Relaxed structures from a DFT study of the reaction La-O-H* + ZnEt2 → La-O-ZnEt* + C2H6 (next cycle's ligand exchange; following O-H* + LaCp3 → O-La(C5H5)2* + CpH and then O-La(C5H5)2* + H2O → O-La(C5H5)(OH)* + CpH and then O-La(C5H5)(OH)* + H2O → O-La(OH)2* + CpH; the grafted La is bonded to two O and two OH of the surface) on α-cristobalite SiO2(101) with 4.9 single silanols per nm²

They can include metastable forms, forms that only their symmetry keeps from distorting, and reference structures, such as a clean host or a free molecule. Many lattices were held, and may come from another functional. Learned potentials proposed many of the starting structures, and made any amorphous part.

A slab (2 C, 21 H, 1 La, 66 O, 32 Si and 1 Zn atoms), relaxed in r2SCAN+rVV10 with the first 40 atoms held:
123
Lattice="12.8567 0 0 -2.0524 12.6918 0 0 0 27.5" pbc="T T F"
H 7.08 2.814 6
H 3.353 5.987 6
H -0.375 9.16 6
H 8.755 12.333 6
H 1.73 0.184 6.474
H 10.859 3.357 6.474
H 7.132 6.53 6.474
H 3.405 9.703 6.474
O 5.86 1.102 7.332
O 2.133 4.275 7.332
O 11.262 7.448 7.332
O 7.535 10.621 7.332
Si 6.589 2.542 7.355
Si 2.862 5.715 7.355
Si -0.866 8.888 7.355
Si 8.264 12.061 7.355
Si 2.254 0.294 7.843
O 9.266 0.518 7.774
Si 11.383 3.467 7.843
O 5.539 3.691 7.774
Si 7.656 6.64 7.843
O 1.812 6.864 7.774
Si 3.929 9.813 7.843
O 10.942 10.037 7.774
O 0 2.816 7.898
O 9.129 5.989 7.898
O 5.402 9.162 7.898
O 1.675 12.335 7.898
Si 5.232 0.017 8.345
O 2.383 1.84 8.29
Si 1.505 3.19 8.345
O 11.512 5.013 8.29
Si 10.634 6.363 8.345
O 7.785 8.186 8.29
Si 6.907 9.536 8.345
O 4.058 11.358 8.29
O 7.806 2.577 8.414
O 4.078 5.75 8.414
O 0.351 8.923 8.414
O 9.48 12.096 8.414
Si 1.649 8.063 8.849
Si 10.777 11.238 8.848
Si 9.108 1.721 8.852
O 10.409 2.678 8.863
Si 5.38 4.893 8.852
O 6.679 5.853 8.862
O 2.949 9.023 8.87
O -0.769 12.185 8.87
O 5.277 0.612 9.835
O 1.556 3.817 9.835
O 10.672 7.019 9.816
O 6.865 10.188 9.832
O 5.211 4.308 10.343
O 1.433 7.473 10.337
O 10.546 10.661 10.34
O 8.941 1.148 10.351
O 0.117 2.146 11.24
O 9.186 5.373 11.212
Si 4.601 0.509 11.281
Si 0.908 3.561 11.288
Si 9.995 6.774 11.253
O 5.433 8.595 11.333
Si 6.242 9.998 11.316
O 1.746 11.791 11.443
O 3.613 1.757 11.481
O -0.12 4.772 11.607
O 8.99 7.988 11.588
O 5.262 11.216 11.733
Si 9.433 1.398 11.876
Si 5.682 4.563 11.873
Si 1.934 7.667 11.862
Si 11.052 10.853 11.862
O -0.33 10.203 12.023
O 10.896 0.765 12.133
O 7.15 3.935 12.141
O 3.399 7.044 12.073
O 9.568 2.973 12.213
O 5.82 6.14 12.191
O 2.052 9.245 12.225
O -1.643 12.409 12.256
O 5.763 0.574 12.412
Si 12.449 1.109 12.374
Si 8.697 4.325 12.354
O 11.156 6.758 12.381
Si 4.926 7.473 12.391
O 7.456 9.982 12.388
Si 1.192 10.594 12.357
O 2.023 3.56 12.462
Si -0.378 5.898 12.74
O 8.374 0.682 12.848
Si 3.402 2.742 12.782
O 4.62 3.827 12.835
O 0.881 6.916 12.838
Si 8.752 9.092 12.752
O 10.037 10.079 12.851
Si 5.047 12.369 12.869
O -0.166 1.77 13.848
O 8.927 5.006 13.822
O 5.004 8.023 13.911
O 1.331 11.124 13.929
O 3.348 1.867 14.106
H 9.841 4.984 14.144
H 0.75 1.741 14.159
O -0.731 5.187 14.165
H 8.653 7.415 14.231
H 5.854 8.332 14.245
O 8.442 8.355 14.167
H -0.349 4.316 14.324
O 4.64 11.933 14.334
H 1.138 10.439 14.58
La 4.833 0.374 15.058
O 5.702 1.538 16.909
H 6.319 2.243 17.116
O 1.946 12.137 17.074
H 1.343 11.5 17.461
Zn 4.937 0.55 18.408
C 5.066 0.66 20.335
H 6.89 1.862 20.458
H 5.412 2.813 20.522
H 3.469 12.422 20.696
H 4.054 0.675 20.754
C 5.864 1.868 20.837
H 5.926 1.89 21.931

A slab (2 C, 21 H, 1 La, 66 O, 32 Si and 1 Zn atoms), relaxed in r2SCAN+rVV10 with the first 40 atoms held:
123
Lattice="12.8567 0 0 -2.0524 12.6918 0 0 0 27.5" pbc="T T F"
H 7.08 2.814 6
H 3.353 5.987 6
H -0.375 9.16 6
H 8.755 12.333 6
H 1.73 0.184 6.474
H 10.859 3.357 6.474
H 7.132 6.53 6.474
H 3.405 9.703 6.474
O 5.86 1.102 7.332
O 2.133 4.275 7.332
O 11.262 7.448 7.332
O 7.535 10.621 7.332
Si 6.589 2.542 7.355
Si 2.862 5.715 7.355
Si -0.866 8.888 7.355
Si 8.264 12.061 7.355
Si 2.254 0.294 7.843
O 9.266 0.518 7.774
Si 11.383 3.467 7.843
O 5.539 3.691 7.774
Si 7.656 6.64 7.843
O 1.812 6.864 7.774
Si 3.929 9.813 7.843
O 10.942 10.037 7.774
O 0 2.816 7.898
O 9.129 5.989 7.898
O 5.402 9.162 7.898
O 1.675 12.335 7.898
Si 5.232 0.017 8.345
O 2.383 1.84 8.29
Si 1.505 3.19 8.345
O 11.512 5.013 8.29
Si 10.634 6.363 8.345
O 7.785 8.186 8.29
Si 6.907 9.536 8.345
O 4.058 11.358 8.29
O 7.806 2.577 8.414
O 4.078 5.75 8.414
O 0.351 8.923 8.414
O 9.48 12.096 8.414
Si 1.649 8.063 8.848
Si 10.777 11.238 8.849
Si 9.108 1.72 8.852
O 10.408 2.677 8.862
Si 5.38 4.893 8.852
O 6.679 5.853 8.861
O 2.95 9.023 8.87
O -0.769 12.185 8.869
O 5.277 0.61 9.835
O 1.556 3.819 9.833
O 10.673 7.022 9.815
O 6.862 10.189 9.832
O 8.941 1.144 10.35
O 5.209 4.309 10.343
O 1.433 7.472 10.337
O 10.549 10.661 10.341
O 0.118 2.148 11.239
O 9.186 5.376 11.208
Si 4.603 0.512 11.283
Si 0.909 3.564 11.287
Si 9.994 6.777 11.251
O 5.434 8.597 11.334
Si 6.242 10.001 11.317
O 3.615 1.762 11.477
O 1.747 11.796 11.451
O -0.119 4.776 11.604
O 8.991 7.992 11.588
O 5.261 11.219 11.734
Si 9.434 1.398 11.873
Si 5.682 4.564 11.873
Si 1.935 7.668 11.86
Si 11.055 10.854 11.863
O -0.326 10.206 12.025
O 10.898 0.766 12.131
O 7.151 3.937 12.137
O 3.401 7.045 12.07
O 9.568 2.975 12.204
O 5.821 6.142 12.189
O 2.055 9.246 12.221
Si 8.698 4.326 12.349
O -1.642 12.412 12.254
O 5.766 0.58 12.412
Si 12.45 1.111 12.373
O 11.157 6.762 12.378
Si 4.927 7.474 12.391
O 7.459 9.987 12.385
Si 1.196 10.596 12.361
O 2.025 3.566 12.459
Si -0.378 5.9 12.738
O 8.376 0.682 12.848
Si 3.402 2.745 12.778
O 4.621 3.828 12.836
O 0.881 6.918 12.837
Si 8.753 9.095 12.751
O 10.039 10.081 12.852
Si 5.048 12.372 12.87
O -0.164 1.773 13.847
O 8.932 5.006 13.818
O 5.004 8.024 13.911
O 1.343 11.115 13.936
O 3.344 1.866 14.101
H 9.846 4.984 14.138
H 0.753 1.743 14.157
O -0.735 5.189 14.162
H 8.662 7.422 14.236
H 5.856 8.324 14.247
O 8.437 8.358 14.165
H -0.35 4.32 14.324
O 4.637 11.938 14.335
H 1.185 10.414 14.579
La 4.832 0.381 15.059
O 5.671 1.587 16.895
H 6.269 2.31 17.093
O 1.93 12.182 17.087
H 1.311 11.561 17.475
Zn 4.859 0.659 18.409
C 4.906 0.874 20.333
H 4.822 3.063 20.365
H 5.954 0.793 20.645
H 3.257 2.292 20.58
H 4.386 0.036 20.81
C 4.32 2.204 20.82
H 4.415 2.316 21.907

A slab (2 C, 21 H, 1 La, 66 O, 32 Si and 1 Zn atoms), relaxed in r2SCAN+rVV10 with the first 40 atoms held:
123
Lattice="12.8567 0 0 -2.0524 12.6918 0 0 0 27.5" pbc="T T F"
H 7.08 2.814 6
H 3.353 5.987 6
H -0.375 9.16 6
H 8.755 12.333 6
H 1.73 0.184 6.474
H 10.859 3.357 6.474
H 7.132 6.53 6.474
H 3.405 9.703 6.474
O 5.86 1.102 7.332
O 2.133 4.275 7.332
O 11.262 7.448 7.332
O 7.535 10.621 7.332
Si 6.589 2.542 7.355
Si 2.862 5.715 7.355
Si -0.866 8.888 7.355
Si 8.264 12.061 7.355
Si 2.254 0.294 7.843
O 9.266 0.518 7.774
Si 11.383 3.467 7.843
O 5.539 3.691 7.774
Si 7.656 6.64 7.843
O 1.812 6.864 7.774
Si 3.929 9.813 7.843
O 10.942 10.037 7.774
O 0 2.816 7.898
O 9.129 5.989 7.898
O 5.402 9.162 7.898
O 1.675 12.335 7.898
Si 5.232 0.017 8.345
O 2.383 1.84 8.29
Si 1.505 3.19 8.345
O 11.512 5.013 8.29
Si 10.634 6.363 8.345
O 7.785 8.186 8.29
Si 6.907 9.536 8.345
O 4.058 11.358 8.29
O 7.806 2.577 8.414
O 4.078 5.75 8.414
O 0.351 8.923 8.414
O 9.48 12.096 8.414
Si 9.111 1.723 8.848
Si 10.775 11.236 8.848
O 10.409 2.681 8.864
Si 5.379 4.893 8.85
O 6.679 5.851 8.863
Si 1.649 8.063 8.852
O 2.952 9.021 8.868
O -0.772 12.186 8.869
O 5.274 0.624 9.846
O 1.536 3.823 9.828
O 10.669 7.019 9.816
O 6.88 10.178 9.834
O 5.201 4.295 10.336
O 1.44 7.468 10.338
O 10.522 10.646 10.329
O 8.962 1.15 10.351
O 0.102 2.136 11.237
O 9.18 5.366 11.199
Si 9.987 6.77 11.249
Si 4.56 0.419 11.275
Si 0.881 3.561 11.277
O 5.446 8.549 11.31
Si 6.252 9.949 11.305
O 1.727 11.689 11.266
O 3.581 1.655 11.586
O -0.16 4.757 11.604
O 8.972 7.976 11.585
O 5.256 11.17 11.7
Si 11.044 10.826 11.849
Si 9.441 1.408 11.876
Si 5.672 4.53 11.868
Si 1.929 7.66 11.87
O -0.349 10.159 11.987
O 7.148 3.911 12.123
O 3.397 7.037 12.085
O 10.89 0.77 12.189
O 9.566 2.977 12.234
O 5.808 6.103 12.202
O 2.04 9.229 12.243
O -1.653 12.386 12.227
Si 8.686 4.327 12.345
Si 1.171 10.583 12.315
Si 12.463 1.093 12.381
O 2.021 3.583 12.418
O 11.141 6.756 12.38
Si 4.928 7.447 12.39
O 7.442 9.962 12.398
O 5.69 0.404 12.468
Si -0.395 5.89 12.738
O 8.331 0.698 12.814
Si 3.361 2.739 12.809
O 4.624 3.772 12.823
O 0.876 6.886 12.826
Si 8.746 9.075 12.756
O 10.023 10.067 12.846
Si 5.059 12.332 12.8
O -0.103 1.738 13.848
O 8.903 5.02 13.81
O 1.335 11.291 13.762
O 5.044 8.022 13.897
H 0.824 1.726 14.134
H 9.812 4.985 14.149
O 3.209 1.987 14.198
O -0.762 5.194 14.165
H 8.672 7.403 14.241
H 5.917 8.263 14.229
O 8.426 8.334 14.166
O 4.854 11.756 14.304
H -0.358 4.342 14.368
H 1.098 10.987 14.688
H 10.579 2.889 15.043
H 5.056 12.441 15.013
La 4.59 0.41 15.153
O 6.55 1.071 15.895
C 10.64 2.867 16.135
Zn 7.861 2.181 16.306
O 1.349 11.553 16.26
H 10.926 1.847 16.403
H 11.469 3.521 16.432
H 9.076 4.327 16.532
C 9.328 3.295 16.796
H 1.165 10.99 17.014
H 9.423 3.272 17.888

A slab (2 C, 21 H, 1 La, 66 O, 32 Si and 1 Zn atoms), relaxed in r2SCAN+rVV10 with the first 40 atoms held:
123
Lattice="12.8567 0 0 -2.0524 12.6918 0 0 0 27.5" pbc="T T F"
H 7.08 2.814 6
H 3.353 5.987 6
H -0.375 9.16 6
H 8.755 12.333 6
H 1.73 0.184 6.474
H 10.859 3.357 6.474
H 7.132 6.53 6.474
H 3.405 9.703 6.474
O 5.86 1.102 7.332
O 2.133 4.275 7.332
O 11.262 7.448 7.332
O 7.535 10.621 7.332
Si 6.589 2.542 7.355
Si 2.862 5.715 7.355
Si -0.866 8.888 7.355
Si 8.264 12.061 7.355
Si 2.254 0.294 7.843
O 9.266 0.518 7.774
Si 11.383 3.467 7.843
O 5.539 3.691 7.774
Si 7.656 6.64 7.843
O 1.812 6.864 7.774
Si 3.929 9.813 7.843
O 10.942 10.037 7.774
O 0 2.816 7.898
O 9.129 5.989 7.898
O 5.402 9.162 7.898
O 1.675 12.335 7.898
Si 5.232 0.017 8.345
O 2.383 1.84 8.29
Si 1.505 3.19 8.345
O 11.512 5.013 8.29
Si 10.634 6.363 8.345
O 7.785 8.186 8.29
Si 6.907 9.536 8.345
O 4.058 11.358 8.29
O 7.806 2.577 8.414
O 4.078 5.75 8.414
O 0.351 8.923 8.414
O 9.48 12.096 8.414
Si 9.11 1.721 8.849
O 10.407 2.68 8.866
Si 5.38 4.895 8.855
O 6.681 5.852 8.863
Si 1.649 8.065 8.855
O 2.954 9.019 8.865
Si 10.778 11.236 8.854
O -0.776 12.192 8.865
O 5.255 0.634 9.839
O 1.521 3.825 9.827
O 10.64 7.002 9.825
O 6.913 10.192 9.821
O 8.941 1.14 10.35
O 1.448 7.481 10.347
O 10.557 10.655 10.344
O 5.215 4.332 10.359
Si 4.497 0.429 11.246
O 0.014 2.186 11.229
O 9.114 5.39 11.244
O 5.417 8.55 11.219
O 1.639 11.724 11.248
Si 0.829 3.591 11.262
Si 9.946 6.785 11.259
Si 6.224 9.952 11.253
O 3.566 1.703 11.558
O -0.185 4.815 11.57
O 8.947 8.012 11.579
O 5.207 11.169 11.594
Si 9.383 1.395 11.887
Si 5.621 4.573 11.91
Si 1.891 7.731 11.887
Si 11.037 10.869 11.879
O -0.369 10.228 12.119
O 10.836 0.789 12.224
O 9.47 2.967 12.23
O 7.084 3.954 12.242
O 3.364 7.118 12.155
O 2.01 9.295 12.233
O -1.703 12.443 12.227
O 5.753 6.147 12.261
O 5.642 0.396 12.434
Si 12.405 1.14 12.386
O 1.955 3.592 12.418
Si 8.644 4.343 12.393
O 11.096 6.775 12.396
Si 4.905 7.517 12.37
O 7.371 9.972 12.392
Si 1.166 10.673 12.428
Si -0.422 5.924 12.729
Si 8.702 9.117 12.741
Si 4.991 12.299 12.723
O 8.274 0.64 12.803
Si 3.303 2.757 12.794
O 4.543 3.817 12.833
O 0.833 6.937 12.828
O 9.96 10.124 12.839
O -0.144 1.807 13.842
O 5.135 8.243 13.818
O 8.924 5 13.861
O 1.427 11.32 13.854
H 0.794 1.812 14.095
O -0.774 5.182 14.14
O 3.122 1.965 14.161
H 9.849 4.978 14.153
H 6.044 8.212 14.153
O 8.342 8.381 14.15
H 4.761 10.63 14.206
O 4.727 11.599 14.189
H 6.699 2.402 14.303
H -0.381 4.314 14.296
H 8.734 7.517 14.322
O 6.313 1.768 14.914
La 4.488 0.315 14.965
H 9.63 2.652 15.229
H 10.122 0.969 15.332
C 10.006 1.886 15.917
H 11.013 2.195 16.223
Zn 7.265 1.276 16.55
O 5.646 0.276 17.058
C 9.07 1.688 17.114
H 9.033 2.6 17.721
H 9.453 0.902 17.772
H 3.676 12.491 17.887
